{"compound": "Al2 C1 Te1", "space_group": "R3m, No. 160", "method": "r²SCAN", "harmonic average of the effective mass of holes over crystal directions [m0]": 0.284}
{"compound": "N2 O1 Ti2", "space_group": "Imm2, No. 44", "system": "fixed Ge2N2O cell", "method": "GGA-PBEsol", "average electron effective mass [m0]": 0.59}
{"compound": "Nb6CN5", "space_group": "C2/m", "method": "GGA-PBEsol", "mass density [g/cm^3]": 8.345, "mean distance to the closest neighbouring atom [Å]": 2.161, "unit cell dimension a [Å]": 5.391, "b [Å]": 9.337, "cell parameter along the c axis [Å]": 5.359, "conventional unit cell angle β [deg]": 109.4}
{"compound": "Ga2AsSb", "space_group": "P-4m2", "method": "PET-MAD-S 1.6 (machine-learned potential)", "E_f [eV/atom]": 0.08}
{"compound": "Cd1 Mg2 Se1 Te2", "space_group": "P3m1, No. 156", "method": "GGA-PBEsol", "stiffness matrix element C13 [GPa]": 28.01, "stiffness matrix element C33 [GPa]": 64.92, "stiffness matrix element C44 [GPa]": 11.83, "Poisson's ratio (Voigt–Reuss–Hill average)": 0.351, "aggregate compressional wave velocity V_P [km s⁻¹]": 3.655, "transverse wave speed c_T in a polycrystalline solid [km s⁻¹]": 1.751}
{"compound": "Bi2 Cd1 Mn1", "space_group": "P4/nmm, No. 129", "method": "PW91", "remark": "without LO-TO splitting", "maximum zone-center phonon frequency (no LO-TO splitting) [cm^-1]": 148}
{"compound": "Cu2 O24 P6 Te1 Ti3", "space_group": "R3, No. 146", "system": "-3% (0001) biaxial strain", "method": "GGA-PBEsol", "remark": "doubtful: the cell isn't fully relaxed", "ΔE vs. the undeformed cell [meV per atom]": 10.99, "mean biaxial stress (tension positive) [GPa]": -3.944}
{"compound": "Hf1 Se4 Ti1", "space_group": "P-3m1, No. 164", "method": "GGA-PBE", "remark": "doubtful", "density of states within about 0.2 eV of the Fermi energy [states/eV per atom]": 0.163}
{"compound": "VN", "space_group": "P63mc", "system": "at 8 GPa", "method": "GGA-PBE", "remark": "without LO-TO splitting", "maximum zone-center phonon frequency (no LO-TO splitting) [cm^-1]": 667}
{"compound": "C4 Si3 Sn1", "space_group": "P-43m, No. 215", "system": "[111] axis strained uniaxially by -1.2%", "method": "LDA", "theoretical minimum direct band gap [eV]": 1.769}
{"compound": "Cu1 Na2 O6 Si2", "space_group": "P21/c, No. 14", "method": "SevenNet-0 (machine-learned potential)", "modulus of rigidity (Hill average) [GPa]": 20.31, "VRH Young's modulus [GPa]": 52.04, "Poisson's ratio (Voigt–Reuss–Hill average)": 0.281, "aggregate compressional wave velocity V_P [km s⁻¹]": 4.769, "transverse wave speed c_T in a polycrystalline solid [km s⁻¹]": 2.631, "elastic-constant Debye temperature T_D [K]": 366.9}
{"compound": "TiVSi2", "space_group": "Cmmm", "method": "PET-MAD-S 1.6 (machine-learned potential)", "bulk modulus B_0 [GPa]": 146}